Calculated properties

Q: What does r²SCAN give for an O atom (neighbours Ga at 1.88 Å (which has 4 O), Ga at 1.93 Å (3 O), Zn at 2.07 Å (4 O), Zn at 2.09 Å (4 O); 3.27 Å from the defect) at an O vacancy holding one H (charge 0; as H on metal; the missing O was bonded to 1 Ga and 2 Zn; nearest metals Ga at 1.8 Å, Zn at 1.9 Å, Zn at 1.9 Å, Zn at 3.2 Å and Zn at 3.3 Å) in amorphous ternary oxide containing gallium and zinc in a mole ratio of 1 to 5 (remark: not checked against measurements; a learned potential made the glass; it may ionize in a larger cell; this form is never the stable one in HSE06)?
A: The ¹⁷O a_iso is -101 MHz, the principal ¹⁷O hyperfine coupling constant of smallest magnitude is -91.0 MHz, the ¹⁷O HFC tensor principal value of intermediate magnitude is -92.0 MHz and the principal value of A(¹⁷O) with the largest magnitude is -120 MHz.

Q: What does PBEsol on HSE06 geometries give for a rhodium substitutional on zinc (Rh_Zn) in wurtzite ZnO (charge 0, spin 3/2, about C3v symmetry, nucleus: O with 4 Zn at 1.96 to 1.98 Å, 5.01 Å from the atom with the most spin, mean of 6 alike) (remark: the sign means little, as η is near 1)?
A: The e²qQ/h for ¹⁷O is 0.13 MHz.